When manganese-site rhenium (Re_Mn) (next to 6 Al and 6 Mn) in rhombohedral Mn5Al8 (1 in 10) is calculated with HSE06, the density of states N(E) averaged over approximately EF ± 0.4 eV is 0.365 states/eV per atom, the degree of spin polarisation around EF is -11.52 %, the total magnetic moment per cell is 32.24 μB and the maximum atom-resolved spin moment is 3.951 μB.